With r2SCAN+SOC, we obtain for the (010) facet of ordered Hf0.5Zr1.5N (space group Amm2, No. 38) (t_film = 7.6 Å) a density of states within about 0.2 eV of the Fermi level of 0.590 states/eV per atom.

Calculations on the (100) surface of Hf2TiGe2 (space group P4/mbm) (10.3 Å film) with HSE06 yield a density of states within about 0.2 eV of the Fermi level of 0.623 states/eV per atom.

Calculations on Sc3NO3 (space group P21/m, No. 11) with LDA yield a calculated smallest direct gap of 1.070 eV.

Calculations on InSnSb2 (space group R-3m, No. 166) with SOGGA yield a density of states within about 0.4 eV of the Fermi level of 0.520 states/eV per atom.

Calculations on Au2Ga2Sn (space group P63/mmc) with r2SCAN+SOC yield a density of states within about 0.4 eV of the Fermi level of 0.292 states/eV per atom.

With PBEsol, we obtain for the (10-11) surface of hexagonal La2O3 (space group P-3m1) (8.9 Å film) a surface energy of 1.2 J/m2.

Calculations on BaSrCa4O6 (space group C2/m, No. 12) with r²SCAN yield a density of 4.274 g/cm³, a mean distance to the nearest neighbour of 2.444 Å, a lattice constant a of 18.43 Å, a lattice constant b of 3.519 Å, a lattice constant c of 6.110 Å and a β of the conventional cell of 109.3 °.

With HISS, we obtain for the (010) surface of InAl3P4 (space group Cm) (9.8 Å film) (remark: doubtful: it includes the strain energy of another functional's geometry) a surface energy of 0.9 J/m2.

Calculations on Cu3Ge (copper germanide) (space group Pm-3m, No. 221) with PBEsol yield a volume of 12 Å³/atom.

Calculations on a neutral N-site vacancy (site 7 of 8) in ordered In0.75Ga0.125Al0.125N (space group Pm, No. 6) (32 atoms per supercell, pure elements as reference) with PET-OMat-S (machine-learned potential) yield a formation energy of 2.4 eV.

With r²SCAN, we obtain for Ba3Mn2CoO9 (space group R3m) (remark: doubtful: the run may have ended in a false, metastable or unconverged electronic or spin state) a density of states within about 0.4 eV of the Fermi level of 0.220 states/eV per atom and a spin polarisation near the Fermi level of -91.52 %.

Calculations on SrGeN2 (space group P21/c, No. 14) with SCAN+rVV10 (remark: doubtful: it includes the strain energy of another functional's geometry) yield a formation energy of -0.8 eV/atom.

Calculations on Sc2CoP (space group Amm2) with HSE06 yield a volume of 16 Å³/atom.

Calculations on Cd3STe2 (space group P3m1) with LAK yield a calculated widest gap near the Fermi level of 0.619 eV and a calculated gap between filled and empty levels of 0.619 eV.

With HSE06, we obtain for a neutral O interstitial in Nb6SnS8 (space group P-3) (30-atom cell) a density of states within about 0.4 eV of the Fermi level of 0.129 states/eV per atom.

Calculations on a neutral Zn-site vacancy (site 2 of 3) in ZrPt6Zn5 (space group C2/m, No. 12) (36 atoms per supercell, pure elements as reference) with r²SCAN (remark: doubtful) yield a formation energy of 1.2 eV.

With PBEsol, we obtain for a neutral N interstitial in LaPd8Ni4 (space group I4/mmm, No. 139) (26 atoms per supercell, pure elements as reference) (remark: doubtful: it relaxed to a cell whose proportions differ from the given one's by over 8%) a formation energy of 1.0 eV.

With PBEsol, we obtain for a neutral Zr vacancy (6-fold site) in Zr10AlSnSb4 (space group C2) (32-atom cell) a density of states within about 0.4 eV of the Fermi level of 0.774 states/eV per atom.

With MACE-MPA-0 (machine-learned potential), we obtain for Sr2MnBiO6 (space group C2/m, No. 12) a shear modulus (Hill average) of 42.27 GPa, a Young's modulus (Hill average) of 112.6 GPa, a highest zone-centre vibration of the computed cell of 443.5 cm⁻¹, a Poisson's ratio (Hill average) of 0.332, a longitudinal speed of sound in a polycrystal of 5.106 km/s and a transverse speed of sound in a polycrystal of 2.559 km/s.

With PET-OMat-S+D3(BJ) (machine-learned potential), we obtain for KGeH3 (potassium germyl) (space group P21/m, No. 11) a bulk modulus of 12 GPa.

Calculations on LaGaTeS (space group Pm, No. 6) with PET-MAD-S 1.6+D3(BJ) (machine-learned potential) yield a shear modulus (Hill average) of 23.60 GPa, a Young's modulus (Hill average) of 60.56 GPa, a highest zone-centre vibration of the computed cell of 259.1 cm⁻¹, a Poisson's ratio (Hill average) of 0.283, a longitudinal speed of sound in a polycrystal of 3.664 km/s and a transverse speed of sound in a polycrystal of 2.015 km/s.

With rVV10, we obtain for a sheet of SrPb2O2Cl2 (space group C2/m) (3 layers) an ionization energy of 6.0 eV.

Calculations on the (101) facet of Ti5Zn4Al (space group P4/mmm, No. 123) (t_film = 8.3 Å) with r²SCAN yield a calculated band gap of 0.0 eV.

With PBEsol+DMFT, we obtain for Co at the Ni position (next to 3 Ge) in ordered LaNiGe0.5Si0.5 (space group P-6m2, No. 187) (sublattice concentration 1/8) a largest lasting moment of a d shell in the paramagnet of 0.504 μB and a largest instantaneous moment of a d shell of 1.520 μB.

With HSE06, we obtain for RbF2 (space group I4/mmm, No. 139) a density of states within about 0.4 eV of the Fermi level of 0.808 states/eV per atom.

With AM05, we obtain for In2Ga2STe3 (space group R3m) a density of states within about 0.4 eV of the Fermi level of 0.384 states/eV per atom.

Calculations on Zr at the Cu position (site 1 of 2) in enargite-type copper selenophosphate (sublattice concentration 1/12) with HSE06 yield a calculated gap between filled and empty levels of 0.000 eV.

Calculations on Ca2LaYIr2Zn2 (space group C2, No. 5) with SevenNet-l3i5 (machine-learned potential) yield a volume of 24 Å³/atom.

Calculations on the (110) surface of NiVO4 (space group C2/c) (4.5 Å film) with PBEsol yield a work function of 6.7 eV.

Calculations on a sheet of VSCl (space group C2/m) (2 layers) with r2SCAN+D3(BJ) yield a mean distance to the nearest neighbour of 2.350 Å, a height between the outermost atoms of 8.798 Å and a mean spacing of the layers of 5.882 Å.

Calculations on Sb7PS12 (space group Pm, No. 6) with TM (remark: doubtful: it includes the strain energy of another functional's geometry) yield a formation energy of -0.3 eV/atom.

Calculations on a neutral Ti-site vacancy in Ti2TaSn (space group P42/mmc, No. 131) (32 atoms per supercell, pure elements as reference) with PBEsol yield a formation energy of 1.9 eV.